CuAl2AsS2 (I-4m2) by DFT-LDA => mean atomic volume 19.2 A^3/atom
ScNb2Zn6 (P6/mmm) by PET-OMat-S (machine-learned potential) => K0 108 GPa
MoO3-II (P21/m), +1.5% strain applied along the [001] axis by optB88-vdW => E_strained − E_unstrained 0.389 meV per atom, tension-positive uniaxial stress 0.400 GPa
Cs2RbRhCl6 (Fm-3m) by DD-r²SCANH => theoretical electronic band gap 5.50 eV
Sr2PtAl (R3m), -2% strain applied along the [11-20] axis by GGA-PBEsol (remark: without LO-TO splitting) => highest Γ-point phonon frequency 309 1/cm
MoRhAg (Imm2) by HSE => electronic density of states near the Fermi level (within about 0.2 eV) 0.508 states/eV per atom, ⟨vF⟩ 5.134 10⁵ m/s, G_Hill 94.65 GPa, Young's modulus (Voigt–Reuss–Hill average) 247.1 GPa, Poisson's ratio (Voigt–Reuss–Hill average) 0.305, polycrystalline longitudinal sound velocity 5.470 km/s
La6InAgZn4 (I4/mmm), +1.2% strain applied along the [001] axis by PET-OMat-S (machine-learned potential) => lowest ω_opt(Γ) (< 0 if imaginary) 26.65 1/cm
Au2GaAlO4 (Pnnm) by TASK => theoretical electronic band gap 1.13 eV
YZrSb (P4/nmm) by optB88-vdW => mean atomic volume 25.4 A^3/atom
CaAuSb (Amm2) by GGA-PBEsol => electronic density of states near the Fermi level (within about 0.4 eV) 0.326 states/eV per atom, highest zone-center phonon frequency of the computed cell 193.0 1/cm
Si2CGe (Fmm2), -0.8% uniaxial strain along [001] by DFT-LDA => electronic density of states near the Fermi level (within about 0.2 eV) 0.059 states/eV per atom
CoAgSn4 (P4/mmm) by DFT-LDA => mean atomic volume 21.3 A^3/atom
Y2ZrN3 (P-3m1), at 4 GPa by DFT-LDA => electronic density of states near the Fermi level (within about 0.2 eV) 0.184 states/eV per atom
TaRuPtNi (Pmmm) by r²SCAN => theoretical electronic band gap 0.00 eV
FrNa2AsSe4 (I-42m), lattice parameters set to FrNa2AsS4 values by M06-SX => theoretical lowest direct bandgap 2.538 eV
CsKAg2Te2 (P-3m1) by GGA-PBEsol => formation enthalpy -0.62 eV/atom